Simulation summary

When dissociative ionization of gas-phase SiH2BrI by electron impact to give SiH2I⁺ + Br + 2e⁻ is calculated with r2SCAN-D4//ωB97X-D3(BJ) (remark: not checked against measurements), the thermochemical reaction threshold ΔE(0 K) is 11.57 eV.
We ran PBE0-D3(BJ)/SMD//B3LYP-D4 on the aqueous oxidation of the Si-P bond of SiH2(OH)-PH2 (a cluster model of phosphorus-doped silicon) by peracetic acid (with 3 extra water molecules treated explicitly, 1 mol L⁻¹ etchant, oxidation via a multistep mechanism) (remark: this method missed its lab check; in ωB97M-V/SMD it lies below a neighboring minimum, so is no barrier from that side) and found that its Gibbs energy of the fifth transition state relative to the separated reactants (Si-P breaks and 2 H transfers, 25 °C) is -308.9 kJ/mol.
When Sn6/Ru(0001) (lowest-lying isomer found, unreacted with the support) is calculated with r2SCAN+rVV10 (remark: this method missed its lab check), the binding energy per atom relative to isolated adatoms (positive = bound) is 0.17 eV, the energy released per atom on forming the adsorbed cluster from free gas-phase atoms (positive if exothermic) is 4.87 eV, the energy to split into supported clusters of 4 and 2 atoms is 0.22 eV and the energy to split into supported clusters of 3 and 3 atoms is 0.19 eV.
When gaseous CH3NCO (10 Pa in 100 Pa of N2) is calculated with unimolecular rate theory on ωB97M-V//PBE0-D3(BJ) (remark: this method missed its lab check on main-group rates; faster routes may be missing; the fastest channel needs a change of spin, so may be far slower), the lg(k_upper / s⁻¹) at 100 °C, one-step unimolecular decomposition, sum over channels is -26.6, the lg(k_upper / s⁻¹) at 200 °C, one-step unimolecular decomposition, sum over channels is -17.8, the lg(k_upper / s⁻¹) at 300 °C, one-step unimolecular decomposition, sum over channels is -12.1, the lg(k_upper / s⁻¹) at 400 °C, one-step unimolecular decomposition, sum over channels is -8.3 and the temperature for an upper-limit total one-step unimolecular decomposition rate of 0.01 s⁻¹ is 675 °C.
We ran RPBE on the hcp Ru(0001)/fcc Rh(111) interface (the lowest in energy of 3 small samples, listed from the bottom up, strained by up to 0.3%, close-packed rows parallel, with about 25% of the atoms exchanged at random between the two interfacial planes) (remark: the same calculation in r2SCAN missed its lab check; the mixing is imposed, and needn't be stable) and found that its work of adhesion (W_adh) between the lower ruthenium and upper rhodium slabs, including the energy to unmix the interface is 4.25 J/m2.
When a substitutional Si impurity at the Hf site in monoclinic HfO2 (P2_1/c) (charge 0, C1 symmetry, atom: the defect's Si, with 4 O as neighbours) is calculated with r²SCAN, the largest eigenvalue of the on-site force-constant matrix (all other atoms held fixed) is 39.4 eV/Å², the on-site IFC (intermediate axis, other atoms fixed) is 35.7 eV/Å² and the self-force constant along the softest principal axis with the rest of the lattice frozen is 25.5 eV/Å².
We ran optB88-vdW//rev-vdW-DF2 on *AlCl2 → *AlCl + *Cl over Rh(111) (remark: this method puts whole depositions too far uphill) and found that its ΔE_rxn (species adsorbed separately) is -0.14 eV.
We ran r2SCAN+rVV10 on the band of the Si-O stretch of OH bonded to Ga and Si (mixed with the motion of the slab's own bonds; one mode per cell) at the reacting site after the step O-H* + GaMe3 → O-GaMe2* + CH4 on Q³ α-cristobalite SiO2(101) surface (4.9 SiOH nm⁻²) (cell area 1.6 nm²) (remark: not checked against measurements; the product may have lower forms) and found that its IIR per cell (E ⊥ surface) is 46 km/mol.
When the gas-phase dissociative electron attachment e⁻ + Hf(OMe)4(PH3) → Hf(OMe)4⁻ + PH3 is calculated with r2SCAN-D4//ωB97X-D3(BJ) (remark: not checked against measurements), the thermochemical reaction threshold ΔE(0 K) is 0.72 eV.
We ran ωB97M-V//ωB97X-D3(BJ) on the gas-phase dissociation IrCp(CO)(py)⁺ → IrCp(py)⁺ (rearranged) + CO (py: pyridine) (remark: not checked against measurements; far from the other functionals) and found that its fragmentation energy at 0 K is 1.89 eV.
We ran r2SCAN+rVV10 on the reaction SiH2Cl2(g) → SiHCl2* + H* (dissociative adsorption) at the two atoms of one dimer (bare Si and bare Si) on clean Si(001)-(2×1) with one C atom in the nearest equivalent top-layer site not bonded to the reaction site (2.36 nm² surface cell) (remark: not checked against measurements) and found that its reactant adsorption energy (negative if bound) is -0.46 eV and its reaction energy from separated reactants to product is -2.49 eV.
When the reaction [CH3S]* + HfCl4 → Cl* + [CH3S]HfCl3 at a full inhibitor layer of methanethiol (bound by MeSH → CH3S* + ½ H2; 6.1 per nm²) on bare Cu(111) (1.48 nm² cell) is calculated with r2SCAN+rVV10 (remark: not checked against measurements; the separated products may be too high), the reaction energy from the separated reactants to the separated products is 0.80 eV.
We ran HSE06 on an O vacancy with added H near the interface of HfO2/SiO2 on Si0.75Ge0.25(001) strained to Si (a-SiO2 region, distance d = 0.1 Å from interface 1, SiO2 on the top Si0.75Ge0.25(001) face) (remark: one site in one model; not checked against measurements) and found that its binding energy (positive if bound) relative to interstitial H 6.6 Å into the Si0.75Ge0.25 (Fermi level at the VBM of Si0.75Ge0.25) is 0.77 eV, its binding energy (positive if bound) relative to interstitial H 6.6 Å into the Si0.75Ge0.25 (Fermi level at mid-gap of Si0.75Ge0.25) is 0.77 eV and its binding energy (positive if bound) relative to interstitial H 6.6 Å into the Si0.75Ge0.25 (Fermi level at the CBM of Si0.75Ge0.25) is 0.55 eV.
When gaseous NiF(acac) (name: (acetylacetonato)fluoronickel) is calculated with ωB97M-V//ωB97X-D3(BJ) (remark: a ground state's spin is unsure; spin-contaminated), the E(cation, optimized) − E(cation, neutral geometry) is -0.38 eV.
When B in an interstitial position in Si2W (I4/mmm) is calculated with r²SCAN (remark: not checked against measurements; may not be converged with the cell's size), the ΔEf relative to the most stable B site (W-rich limit set by E_f = 0 for a native defect) is 2.94 eV, the ΔEf relative to the most stable B site (Si-rich limit set by E_f = 0 for a native defect) is 0.36 eV and the defect formation energy relative to the lowest-energy B site, with chemical potentials halfway between their extremes is 1.56 eV.
We ran r2SCAN with half a core hole on an O atom (neighbours Ga at 1.92 Å (which has 4 O), Zn at 1.97 Å (4 O), In at 2.13 Å (5 O), Zn at 2.25 Å (5 O); 2.48 Å from the defect) at an O vacancy (charge 0; the missing O was bonded to 3 In and 1 Ga; nearest metals Ga at 1.8 Å, In at 2.0 Å, In at 2.3 Å, In at 2.6 Å and Ga at 3.6 Å) in InGaZnO4 (amorphous) (remark: such values missed their lab check; a learned potential made the glass; it may ionize in a larger cell) and found that its O K-edge XANES onset shift (same atom, with defect minus without) is -0.72 eV and its O K-edge XAS spectral centroid relative to that of the same atom in the absence of the defect is -0.42 eV.
When the reaction O-H* + GaMe3 → O-GaMe2* + CH4 (GaMe3 = trimethylgallium) on amorphous Al2O3 film surface with an areal OH density of 7.2/nm² (1.11 nm² supercell) is calculated with optB88-vdW//r2SCAN+rVV10 (remark: not checked against measurements; one patch of a glass that a learned potential made; the slab has a lower form), the adsorbed-product state energy with respect to the isolated reactants is -2.55 eV, the reaction energy from the separated reactants to the separated products is -2.29 eV and the ΔE_des (gaseous product) is 0.26 eV.
We ran scalar-relativistic MP2 on an isolated neutral Zn–As atom pair (lowest-energy electronic solution found, head-on encounter, energy as ECM) (remark: not checked against measurements) and found that its r_min(E = 1 eV) is 1.993 Å, its r_min(E = 3 eV) is 1.751 Å, its r_min(E = 10 eV) is 1.505 Å, its r_min(E = 30 eV) is 1.263 Å, its r_min(E = 100 eV) is 1.004 Å and its r_min(E = 300 eV) is 0.798 Å.
We ran r²SCAN on a Zn atom (bonded to 4 O; 3.03 Å from the defect) at an O vacancy (charge +2; the missing O was bonded to 4 Zn; nearest metals Zn at 1.7 Å, Zn at 2.1 Å, Zn at 2.9 Å, Zn at 2.9 Å and Zn at 3.0 Å) in amorphous In-Zn oxide (In:Zn = 1:5) (remark: not checked against measurements; a learned potential made the glass; without the cell's charged background, about 0.2 eV higher per unit of positive charge; with the core hole its sign may differ) and found that its ΔEB(Zn 1s, initial state) with respect to the pristine-film Zn average is -0.34 eV and its Zn 1s BE shift (initial state only, same atom, defective minus pristine) is -0.01 eV.
When a near-interface O vacancy in SiO2/4H-SiC(1-100) (within a-SiO2, 3.2 Å beyond interface 2, first shell of 2 Si) is calculated with HSE06 (remark: one site in one model; not converged with the cell's size; this method missed its lab check), the effective correlation energy U (negative for negative-U behavior), charge state +1 is -1.20 eV.
When the recoil ejection of SiH from the surface of dimerized Si0.5Ge0.5(100) (2×1) with one H adsorbed on every dimer atom (kick 25° from the outward normal at a random open azimuth to the group SiH as a whole, which has 3 Si-Ge bonds to the surface and whose Si lies 1.47 Å below the highest atom, 1.22 nm² cell at 0 K, one trajectory after a recoil of 8.095 eV) is calculated with r2SCAN molecular dynamics, the outward z-displacement of SiH at time 138.88 fs is 3.51 Å and the outward z-displacement of SiH at time 178.57 fs is 4.00 Å.
When the gas-phase dissociation SbH2(OEt) → SbH(OEt) + H is calculated with r2SCAN-D4//ωB97X-D3(BJ) (remark: not checked against measurements), the bond strength (BDE, 0 K) is 2.67 eV.
When the reaction Al(CH3CH(CH2)CH3)(Me-amd)* → Al(CH3CH(CH2)CH3)* + Me-amd* on Al-terminated RuAl(100) (Me-amd: N,N'-dimethylacetamidinate) is calculated with harmonic transition-state theory on optB88-vdW//rev-vdW-DF2 (remark: the same calculation in rev-vdW-DF2 missed its lab check on barriers), the lg(k_fwd/s⁻¹) at 200 °C is 5.9, the lg(k_fwd/s⁻¹) at 300 °C is 7.4 and the lg(k_fwd/s⁻¹) at 400 °C is 8.4.
We ran PBE0-D3(BJ)//ωB97X-D3(BJ) on gaseous InMe(SiH3) (name: methyl(silyl)indium) (remark: not checked against measurements) and found that its vertical IP is 6.82 eV, its adiabatic ionization energy is 5.91 eV, its vertical first electron affinity is 0.96 eV, its adiabatic electron affinity Eea is 1.56 eV and its anion vertical electron detachment energy (VEDE) is 1.89 eV.
We ran B2GP-PLYP-D3(BJ)//ωB97X-D3(BJ) on dissociative ionization of gas-phase ZrI4 by electron impact to give ZrI3⁺ + I + 2e⁻ (remark: not checked against measurements; includes a large, rough spin-orbit shift) and found that its thermochemical reaction threshold ΔE(0 K) is 10.87 eV.
When the reaction AlH3(N(CH3)3)* → AlH3* + N(CH3)3* on Al/Ni-terminated NiAl(110) precovered with 3.2 CH2CHCH2 per nm² (0.94 nm² cell) is calculated with optB88-vdW//rev-vdW-DF2 (remark: the same calculation in rev-vdW-DF2 missed its lab check on clean surfaces' barriers; only an estimate, as no saddle converged), the reaction barrier measured from the adsorbed reactant is 0.44 eV and the TS energy vs. gas-phase reactant is -1.00 eV.
When wurtzite ZnO with Li on 4.17% of the cation sites and In on 4.17% of the cation sites (stress-free, one quasi-random Zn44Li2In2O48 cell) is calculated with HSE06 (remark: this method missed its lab check), the calculated energy band gap (counting any defect levels) is 2.39 eV.
We ran optB88-vdW on rev-vdW-DF2 geometries on an ordered monolayer of the phosphonic acid C4H11O3P (R-PO(OH)2 → RPO3H* + ½ H2, R = butyl) on unmodified molybdenum (110) (4.09 molecules/nm², 2 per cell) (remark: this kind of calculation missed its lab check; such changes were mostly too negative; noisy by about 0.05 eV) and found that its work function difference (coated minus uncoated) is -2.58 eV.
We ran RPBE//rev-vdW-DF2 on H atom transfer from adsorbed CH3NCH2 to the Si-terminated NbSi2(10-12) surface, leaving CH3NCH* and found that its reaction barrier measured from the adsorbed reactant is 0.78 eV and its TS energy vs. gas-phase reactant is -0.09 eV.
When [Co(NH2OH)(H2O)5]²⁺(aq) (octahedral, quartet, ligand bound by 1 O on N, protonated at amine N; ligand, in any protonation state: hydroxylamine) is calculated with ωB97M-V/SMD//B3LYP-D4 with 12 explicit outer waters, the summed IAO partial charge of the outer waters is 0.42 e.
When an O atom (bonded to 4 In; to 3 In without the defect; 3.67 Å from the defect) at an O vacancy holding one H (charge -1; as H on metal; the missing O was bonded to 1 In and 2 Ga; nearest metals Ga at 1.8 Å, In at 2.0 Å, Ga at 2.7 Å, Ga at 3.0 Å and Ga at 3.5 Å) in amorphous InGaO_x (In/Ga = 3/1) is calculated with HSE06 on r2SCAN geometries (remark: such values missed their lab check; a learned potential made the glass; it may ionize in a larger cell; metals trap two of the electrons, and in HSE06 such forms are almost never as stable as charge +1), the ¹⁷O quadrupole coupling constant (C_Q) is -2.51 MHz.
We ran HSE06 on Sb-doped puckered SnSe monolayer, Sb on the Sn sublattice, free-standing (remark: the defect holds the carrier little better than the perfect sheet does; the same atoms are lower as another defect; an unsure charge correction; such values missed their lab check) and found that its charge-state transition level (2−/−) referenced to the VBM is 2.04 eV, its charge-state transition level (2−/−) under the CBM is -0.44 eV and its ε(-1/-2) − E_vac is -2.73 eV.